Simulation summary

- orthorhombic TbSeO₃Cl (space group Pnma, orthorhombic), (010) slab, slab thickness = 7.0 Å: DFT-HSE06 largest local magnetic moment (spin contribution) 5.885 Bohr magnetons
- hexagonal EuHgPb (space group P6₃mc, hexagonal), (101̄0) slab, slab thickness = 4.3 Å: DFT-r2SCAN largest local magnetic moment (spin contribution) 6.628 Bohr magnetons
- orthorhombic gadolinium aluminate (space group Imma, orthorhombic): DFT-r2SCAN largest local magnetic moment (spin contribution) 6.924 Bohr magnetons [experiment: GdAlO3 (Pnma): ordered moment = 6.1 μB (for Gd, below 0.83 of the Néel temperature, neutron diffraction)]
- manganese dioxide, (001) thin film, roughly 10 angstroms thick: DFT-HSE06 (remark: not the ground state) largest local magnetic moment (spin contribution) 2.777 Bohr magnetons
- HfCo₆Zn₅, (010) thin film, t_film ≈ 12 Å, surface ∥ parent {110}_cubic, outermost Zn → In: N12 (remark: doubtful) largest local magnetic moment (spin contribution) 0.002 Bohr magnetons
- CdCoC2O6 (space group R-3): optPBE-vdW largest local magnetic moment (spin contribution) 2.601 Bohr magnetons
- tetragonal NdTeCl (space group P4/nmm, tetragonal), (001) slab, slab thickness = 8.0 Å: DFT-PBEsol largest local magnetic moment (spin contribution) 3.018 Bohr magnetons, N(E) within ~0.2 eV of E_F 1.296 states/eV per atom, spin polarization P close to the Fermi level 92.46 %
- hexagonal La₄MnOS₆ (space group P6₃mc, hexagonal): DFT-PBEsol (remark: not the ground state) largest local magnetic moment (spin contribution) 4.130 Bohr magnetons